Calculated properties

We ran r²SCAN on the [001] symmetric tilt GB Σ13(320) of bcc-W and found that its distance from the center of the largest interstitial hole to the nearest nucleus is 2.07 Å.
We ran r²SCAN on the antiphase domain boundary on (112) in gallium(III) arsenide (GaAs) (F-43m) (translation state displaced in-plane from the ideal structure, arithmetic mean of two crystallographically distinct boundaries) (remark: not checked against measurements; the two boundaries charge each other, so it depends on their spacing) and found that its fault energy per unit area is 692 mJ/m².